{"compound": "reaction Ti(CH3CH(CH3)O)4(g) + 9/2 [AlH(CH3)2]2(g) → Al3Ti(s) + 6 AlH2(CH3)(g) + 4 CH3C(CH3)O(g) + 4 CH3CHCH2(g) + 13/2 H2(g)", "method": "optB88-vdW//rev-vdW-DF2", "remark": "this method missed its lab check, putting depositions too far uphill", "electronic energy change of the reaction, ΔE [eV]": 18.05, "ΔrG at 200 °C, pi = 1 bar for every gas [eV]": 6.02, "ΔrG at 300 °C, pi = 1 bar for every gas [eV]": 3.93, "ΔrG at 400 °C, pi = 1 bar for every gas [eV]": 1.87}
{"compound": "C at the coincidence interface of Cu(111) with two sheets of 2H-MoS2", "system": "most stable site, one solute atom per 1.04 nm², matched at 19:12 surface cells, rotated by 6.6°, MoS2 strained by -0.2% and -0.2%", "method": "r2SCAN+rVV10", "remark": "an idealized interface, with no sites tried inside the MoS2", "distance between the carbon solute and its closest copper neighbor [Å]": 1.90, "Bader partial charge of the C impurity atom [e]": -1.05, "Voronoi polyhedral volume of the C solute atom [Å^3]": 7.1}
{"compound": "amorphous In-Ga-Zn oxide (In:Ga:Zn = 2:3:1)", "system": "O atom (neighbours In at 2.08 Å (which has 6 O), In at 2.16 Å (6 O), In at 2.18 Å (6 O)), defect-free, quenched sample 1, 1 eV broadening, energy scale calibrated to ZnO's measured peak", "method": "r2SCAN with half a core hole", "remark": "not checked against measurements; a learned potential made the glass", "oxygen K-edge photoabsorption cross section at peak 1 of 2 [Mb]": 0.97, "O K-edge XAS peak cross-section (peak 2 of 2) [Mb]": 0.90}
{"compound": "Si dangling bond (backed by three O) with added SH near the interface of nitrided SiO2 on Si(001)", "system": "distance from interface 1 into the amorphous SiO₂: 5.9 Å", "method": "r2SCAN", "remark": "one site in one model; this method missed its lab check", "relaxed S-H bond length, charge 0 [Å]": 1.335, "ωe of the S-H stretch, charge state 0 [cm-1]": 2735, "anharmonic ν̃(S–H) stretch, charge state 0 [cm-1]": 2639, "harmonic S–²H stretching frequency, charge state 0 [cm-1]": 1964, "anharmonic ν(S-D), q = 0 [cm-1]": 1914}
{"compound": "abstraction reaction Ti(CH₃)Cl₃ + NH₂ → Ti(CH₂)Cl₃ + NH₃ in the gas phase", "method": "CCSD(T)//ωB97X-D3(BJ)", "remark": "the same calculation in ωB97M-V missed its lab check on transition metals' reaction enthalpies", "reaction enthalpy ΔHr (298 K) [kJ/mol]": -31.4}
{"compound": "amorphous In-Ga-Zn oxide (In:Ga:Zn = 3:2:1)", "system": "O atom (bonded to 2 In and 1 Ga; 2.77 Å from the defect) at interstitial H (charge -1; as a hydroxyl; nearest metals Ga at 2.3 Å, Ga at 2.6 Å, Zn at 2.6 Å, Ga at 2.7 Å and In at 2.9 Å)", "method": "r2SCAN", "remark": "such values missed their lab check; a learned potential made the glass; it may ionize in a larger cell; metals trap two of the electrons, and in HSE06 such forms are almost never as stable as charge +1", "NQCC C_Q for ¹⁷O [MHz]": 4.83, "electric field gradient asymmetry parameter": 0.38}
{"compound": "Si2CN4", "space_group": "Aea2", "system": "interstitial Co", "method": "DD-RSH-CAM", "remark": "a lower state may be missing; this method missed its lab check on levels", "ZPL energy for electron capture by the +2 charge state [eV]": 3.79, "E_rel (e⁻ capture at q = +2) [eV]": 0.75, "mean phonon energy ħω for electron capture at q = +2 [meV]": 119, "lower-bound Huang-Rhys factor for capture of an electron by the defect with charge +2": 6.3, "classical energy barrier to non-radiative electron capture by the defect in charge state +2 [eV]": 3.09, "peak emission energy Eem for electron capture at charge +2 (if radiative) [eV]": 3.04}
{"compound": "α-cristobalite SiO₂(101) with a surface NH₂ density of 4.9 nm⁻²", "system": "band of the N-H stretch of weakly hydrogen-bonded NH2 bonded to Hf and Si (one mode per cell) at the reacting site after the step N-H* + HfCl4 → N-HfCl3* + HCl, cell area 1.6 nm²", "method": "rev-vdW-DF2", "remark": "one of several forms of this termination; the product may have lower forms", "d_avg of the bonds involved in the stretching mode [Å]": 1.034}
{"compound": "zinc blende SiC", "system": "substitutional B on the Si site, total magnetization (μB): 1 for q = 0, 0 for q = -1", "method": "HISS", "remark": "such values missed their lab check", "effective phonon energy ħΩ in charge state 0, along the 0/-1 configuration coordinate [meV]": 50, "Franck–Condon energy EFC in final charge state -1, from the ground-state geometry of initial charge state 0 [eV]": 1.37, "electron–phonon coupling strength (Huang–Rhys factor) in charge state -1, from the geometry of charge state 0": 18, "effective phonon energy ħΩ in charge state -1, along the 0/-1 configuration coordinate [meV]": 76}
{"compound": "In₂O₃ with an amorphous structure", "system": "reaction In-O + H2 → In-H + H-O of one molecule with one In-O bond, at one 2.24 Å bond picked as typical, with the attacked In bonded to 6 O, and the leaving O to 4 In at angles of 97°, 99° and 111° to the bond, with the molecule beside it, before it reacts", "method": "r2SCAN+rVV10", "remark": "a learned potential made the glass", "Bader effective charge of the In being attacked [e]": 1.94, "net atomic charge of the leaving O from Bader analysis [e]": -1.31, "Bader charge of the molecule's attacking hydrogen [e]": 0.03, "Bader charge on the transferred H atom [e]": -0.06}
{"compound": "amorphous InGaZnO_x (In/Ga/Zn molar ratio 4/1/1)", "system": "Ga atom (bonded to 4 O; 3.26 Å from the defect) at an O vacancy (charge 0; the missing O was bonded to 2 In, 1 Ga and 1 Zn; nearest metals Zn at 1.7 Å, Ga at 1.7 Å, In at 2.4 Å, In at 2.4 Å and Ga at 3.3 Å)", "method": "LAK on r2SCAN geometries", "remark": "such values missed their lab check; a learned potential made the glass", "⁷¹Ga quadrupole coupling C_Q (eQV_zz/h) [MHz]": 16.2}
{"compound": "gaseous GeMe3(SiH3)", "system": "name: trimethyl(silyl)germane", "method": "binary-encounter-Bethe (BEB) theory on G0W0 levels//ωB97X-D3(BJ)", "remark": "not checked against measurements", "Maxwellian electron-impact ionization rate coefficient at Te = 2 eV [m³/s]": 4.8e-16, "Maxwellian electron-impact ionization rate coefficient at Te = 3 eV [m³/s]": 4.1e-15, "Maxwellian electron-impact ionization rate coefficient at Te = 5 eV [m³/s]": 2.7e-14, "Maxwellian electron-impact ionization rate coefficient at Te = 10 eV [m³/s]": 1.4e-13}